Calculated properties

Li₃MgW₂Pd₁₈ (No. 107)
functional: HSE03
computed band gap: 0.00 eV